Computed values

AgAu6Sc7O14 (space group R-3), (12-32)-oriented surface by DFT (r2SCAN) -> ionization potential 5.13 eV
Ag7CuMnGa7O8S8 (space group P1) by DFT (r2SCAN) -> calculated density 4.93 g/cm3, energy above the convex hull of competing phases 122 meV/atom, cohesive energy (E_coh) 3.92 eV atom⁻¹
Fe4Ir3Al (space group Pmmm) by DFT (r2SCAN) -> atomic volume 13.1 Å³/atom
Y6O6(CN2)2Te (space group P-3m1) by r²SCAN, harmonic -> lowest optical phonon frequency ω_opt(Γ) in r2SCAN (< 0 if imaginary) 17 cm^-1, max. phonon frequency at q = 0 (r2SCAN, without NAC) 2217 cm^-1, lowest r2SCAN phonon frequency at zone-boundary points q = G/2 (negative if imaginary) 9 cm^-1, wavenumber of the largest imaginary mode at the r²SCAN level (written as negative, 0 if absent) 0 cm^-1, ω_max (r2SCAN) 2217 cm^-1, centre of gravity of the r²SCAN vibrational density of states 404 cm^-1
Mn2AlB (space group Cmcm) by DFT (r2SCAN) -> net spin moment 0.00 Bohr magnetons per atom
W2Re (space group I4/mmm) by DFT (r2SCAN) -> net spin moment 0.00 Bohr magnetons per atom
wurtzite MgS (space group P6_3mc) by DFT (r2SCAN) -> DOS effective mass of electrons m_de 0.28 mₑ, density of states effective mass of holes m_dh 1.82 mₑ, minimum energy separation to the next conduction band for states near the CBM 1.19 eV, minimum directional electron effective mass 0.28 mₑ, m*_e along the heaviest axis 0.29 mₑ, magnitude of the exchange splitting of the conduction band edge 0.00 eV
BaBe2As2 (space group I4/mcm), (0 0 1)-oriented surface by r²SCAN+rVV10 (remark: may be polar) -> E_surf 1.10 J/m²
ScVO3 (space group Pnma) by DFT (r2SCAN) (remark: the magnetic order is undecided) -> net spin moment 0.00 Bohr magnetons per atom
AcThO2N (space group P-3m1) by r²SCAN+rVV10 -> shear modulus 44 GPa, Young's modulus 118 GPa
BeSi3As2 (space group Cmc2_1) by DFT (r2SCAN) -> energy above the convex hull of competing phases 21 meV/atom
NiRh2Bi6 (space group P2_1/c) by DFT (r2SCAN) -> calculated density 11.40 g/cm3, energy above the convex hull of competing phases 25 meV/atom, cohesive energy (E_coh) 3.38 eV atom⁻¹, density of states at the Fermi level 0.35 per eV per atom
Ba3SiO4(O2) (space group C2/c) by DFT (r2SCAN) -> calculated density 5.32 g/cm3, energy above the convex hull of competing phases 72 meV/atom, cohesive energy (E_coh) 5.62 eV atom⁻¹
Rb2CuP (space group Pnma) by DFT (r2SCAN) -> ΔE_f -0.35 eV atom⁻¹
TaAg55Al8 (space group P4/mmm) by DFT (r2SCAN) -> ΔE_f 0.00 eV atom⁻¹
BaLaPt50 (space group R-3) by DFT (r2SCAN) -> calculated density 20.15 g/cm3, energy above the convex hull of competing phases 141 meV/atom, cohesive energy (E_coh) 5.60 eV atom⁻¹, density of states at the Fermi level 1.60 per eV per atom
P4O6 (space group P21/m) by hybrid DFT (HSE06) -> theoretical band gap 4.82 eV
Li48TcO22N (space group Pm) by DFT (r2SCAN) -> ΔE_f -1.65 eV atom⁻¹
BeZnP4 (space group P4_1) by hybrid DFT (HSE06) -> theoretical smallest direct band-gap energy E_g,dir 2.17 eV
Zn2AlSiPSe4 (space group I-4) by DFT (r2SCAN) -> net spin moment 0.00 Bohr magnetons per atom
MoO3 (space group I-43m), (2 1 1)-oriented surface by r²SCAN+U -> E_surf 0.32 J/m²
Cd15Ga16SnO16N16 (space group P1) by evGW0 -> theoretical band gap 1.23 eV
Mg3Ni5Pt (space group R-3m), neutral vacant Mg site (Va_Mg) by DFT (r2SCAN) -> change in total cell magnetization due to one vacancy 0.72 μ_B
Mg3TeSe2 (space group P-3m1), (01-12)-oriented surface by DFT (r2SCAN) -> ionization potential 4.59 eV
KSc2Hf2N5 (space group R-3m) by DFT (r2SCAN) -> atomic volume 12.8 Å³/atom
Na2PdSe2 (space group Immm) by r²SCAN+rVV10 -> atomic volume 21.7 Å³/atom
Zn2InNbN4 (space group I-42m), (1 0 0)-oriented surface by r²SCAN+rVV10 -> E_surf 2.01 J/m²
CoTa2Te6 (space group C2/m) by r²SCAN+rVV10 -> calculated density 8.05 g/cm3, cohesive energy (E_coh) 4.33 eV atom⁻¹, density of states at the Fermi level 0.211 per eV per atom
Sc3TeS (space group P21/m) by DFT (r2SCAN) -> lowest energy change on exchanging the positions of two dissimilar atoms 2.74 eV
Ba3GeS4 (space group Pmn2_1) by hybrid DFT (HSE06) -> theoretical smallest direct band-gap energy E_g,dir 2.12 eV, theoretical band gap with SOC 2.12 eV, calculated density 4.05 g/cm3, energy above the convex hull of competing phases 56 meV/atom
Hg2SnSiP4 (space group I-4), Na on the Hg site (Na_Hg) by a hydrogen-like model (on r²SCAN's band mass) (remark: a hydrogen-like estimate) -> depth ΔE of the deepest defect level from the closer of E_c and E_v 0.02 eV, E_A − E_V of the dopant 0.02 eV
K2Mg2Se2S (space group I-4m2) by hybrid DFT (HSE06) -> ΔE_f -1.33 eV atom⁻¹